Calculated properties

crystal & symmetry & case & method & calculated band gap [eV] \\
\hline
AgAu$_{2}$Y$_{3}$Cd$_{2}$Mg & #38 & Amm2 order with 33% unlike pairs & HSE06 & 0.00 \\
PtCo$_{4}$Fe & #191 & +4.5% shear strain between [0001] and [11-20] & HSE06 & 0.00 \\